DFT results

formula, theory, result
homogeneous gas reaction WOF4 + H2 → WH(OH)F4 (addition route), ωB97X-D3(BJ), Hirshfeld charge of W in the first reactant 1.01 e; d(H–H) of the reacting bond in the second reactant 0.76 angstrom; MBO of the reacting H–H bond in reactant 2 1.00
homogeneous gas reaction WOF4 + HCl → W(OH)ClF4 (addition route), ωB97X-D3(BJ), Hirshfeld charge of W in the first reactant 1.01 e; r(H-Cl) for the reacting bond of reactant 2 1.28 angstrom; H–Cl Mayer bond order in the second reactant (reacting bond) 0.99
homogeneous gas reaction WOCl4 + SiH2Cl2 → W(SiH2ClO)Cl5 (addition route), ωB97X-D3(BJ), Hirshfeld charge of W in the first reactant 0.69 e; r(Si-Cl) for the reacting bond of reactant 2 2.04 angstrom; Si–Cl Mayer bond order in the second reactant (reacting bond) 1.18; Hirshfeld charge at the Si center of the second reactant 0.35 e
"W(CO)5 + N2H4 → W(NH2)2(CO)5 (gas phase, oxidative addition)", ωB97X-D3(BJ), Hirshfeld charge of W in the first reactant 0.13 e; d(N–N) of the reacting bond in the second reactant 1.42 angstrom; MBO of the reacting N–N bond in reactant 2 1.08; second reactant's Hirshfeld charge on the reaction-site nitrogen atom -0.23 e
homogeneous gas reaction WO2Cl2 + SiH4 → W(SiH3O)(OH)Cl2 (addition route), ωB97X-D3(BJ), Hirshfeld charge of W in the first reactant 0.78 e; r(H-Si) for the reacting bond of reactant 2 1.48 angstrom; H–Si Mayer bond order in the second reactant (reacting bond) 0.96